Calculated properties

[PBEsol on HSE06 geometries] aluminum nitride (AlN), Sc–vacancy complex (Sc_{Al}–V_{N}), charge 0, spin 1/2, about Cs symmetry, nucleus: Al with 4 N at 1.86 to 1.90 Å, 3.26 Å from the atom with the most spin, mean of 2 alike (remark: the sign means little, as η is near 1): ²⁷Al CQ = 2.26 MHz